monoclinic Cu2HgSiTe3S (No. 8) | HSE06+D3 | magnetic moment: 0.0 μB/atom
orthorhombic BiTe2O5I (No. 38) | r2SCANh | volume: 20 Å³/atom